| Compound | Symmetry | System | Functional | Remark | Result |
|---|---|---|---|---|---|
| carborundum | F-43m, #216 | C vacancy at the C core of the 90° Shockley partial, Burgers vector 1/6⟨112⟩, line along ⟨110⟩, glide plane (111), core structure: glide set, with the double-period reconstruction, one defect per 12.3 Å of line | HSE06 on r²SCAN geometries | the same calculation in r2SCAN missed its lab check in Si | binding energy to the dislocation (positive = attractive) at a Fermi level 0.55 eV above the VBM 1.30 eV; binding energy to the dislocation (positive = attractive) at a Fermi level 2.23 eV above the VBM 3.57 eV |
| indium(III) phosphide | F-43m, #216 | interstitial H at the In core of the perfect 60° dislocation, Burgers vector 1/2⟨110⟩, line along ⟨110⟩, glide plane (111), core structure: glide set, with a 5/7 ring and a single period, one defect per 16.7 Å of line | dielectric-dependent r²SCAN hybrid on r²SCAN geometries | the same calculation in r2SCAN missed its lab check in Si; includes the potential of a charged line, which depends on the cell | binding energy to the dislocation in charge state +1 (positive = attractive) 0.54 eV |